DFT results

According to r2SCAN meta-GGA, Ti2MoNi (space group P4/mmm) has a ΔE<sub>f</sub> of -0.26 eV atom⁻¹.
At the r²SCAN+rVV10 level, C10H10Br2CdN2 (space group Pnnm) shows an average volume of nitrogen atoms by Bader partitioning of 14.1 Å^3, an average volume of hydrogen atoms by Bader partitioning of 6.2 Å^3, an average volume of cadmium atoms by Bader partitioning of 16.1 Å^3, an average volume of carbon atoms by Bader partitioning of 11.5 Å^3 and an average volume of bromine atoms by Bader partitioning of 37.6 Å^3.
According to r2SCAN meta-GGA, NdZnSn (space group P6<sub>3</sub>/mmc, hexagonal) has a lightness (L*) of 75, an a* (CIELAB colour) of 4, a color parameter b* of -1 and a C* (CIELAB color) of 4.
At the r2SCAN meta-GGA level, strontium selenite (SrSeO<sub>3</sub>) (space group P2<sub>1</sub>/c, monoclinic) shows a bulk modulus B<sub>0</sub> of 53 GPa.
At the r²SCAN with spin–orbit coupling level, KSrScBr<sub>6</sub> (space group P-31c, trigonal) shows a valence-band spin splitting Δ<sub>v</sub> of 0.00 meV, a VB spin-splitting coefficient α of 0.00 eV Å, a conduction-band spin splitting of 0.00 meV and a conduction-band spin-splitting coefficient α of 0.00 eV Å.
At the r²SCAN+rVV10 level, Y<sub>3</sub>InS (space group Cmcm, orthorhombic) (remark: metallic, and in good metals electrons carry most of the heat) shows a B/G of 1.71, a speed of sound (longitudinal) of 4.91 km s⁻¹, a S-wave velocity V<sub>S</sub> of 2.81 km s⁻¹, a mean sound velocity v<sub>m</sub> of 3.12 km s⁻¹, a T<sub>Debye</sub> of 313 K and a glass limit of κ<sub>lat</sub> of 0.66 W/(m K).
According to r2SCAN meta-GGA, TiFePdGa (space group F-43m) has a plasma frequency of 3.10 eV, an RMS Fermi velocity of 3.52 ×10⁵ m/s and a ρλ of 18.7 ×10⁻¹⁶ Ω m².
At the r²SCAN+rVV10 level, TlHoGeBr<sub>6</sub> (space group P312, trigonal) shows a mean atomic volume of 34.5 A^3/atom.
According to r2SCAN meta-GGA, ZrPtZn (space group Cmcm, orthorhombic) has a mean atomic volume of 17.4 A^3/atom.
At the r²SCAN+U level, Fe<sub>3</sub>Sb(PO<sub>4</sub>)<sub>4</sub> (space group Pm, monoclinic) shows a ΔE<sub>f</sub> of -2.10 eV atom⁻¹.
At the r2SCAN meta-GGA level, Ba2Ga3Ge (space group Fmmm) shows an occupation n_4s per Ge atom of 1.4, a normalized first moment of the occupied Ge 4s projected density of states about E<sub>F</sub> of -8.45 eV, an occupation n_4p per Ge atom of 3.3 and a normalized first moment of the occupied Ge 4p projected density of states about E<sub>F</sub> of -2.29 eV.
At the r²SCAN+U level, Li<sub>3</sub>TiV<sub>2</sub>O<sub>6</sub> (space group P-1, triclinic) shows an energy separation to the next valence band of the same spin of 0.21 eV.